Computed values

[DFT-PBEsol] Ca1 O6 Sr5 (space group C2/m), S-for-O substitution (site 2 of 2), 1 in 24: substitution energy = 2.51 eV